Compound, Space group, Functional, Formation energy from the elements [eV/atom]
CaMg2PBi, P3m1, PBEsol, -0.71
Hf2In5, P4/mbm, r2SCAN+SOC, -0.25